HSE06 gives a defect pair of Ca at the Al position and Ga at the Al position in AlN (charge 0, spin 1/2, about C1 symmetry, nucleus: Ca with 5 N at 2.18 to 2.92 Å, part of the defect, 2.22 Å from the atom with the most spin) (remark: the isotropic part lacks core polarization) a smallest-magnitude principal value of the ⁴³Ca hyperfine tensor of -5.89 MHz, a ⁴³Ca hyperfine tensor eigenvalue of intermediate absolute value of -6.01 MHz and a ⁴³Ca hyperfine tensor eigenvalue of largest absolute value of -29.9 MHz.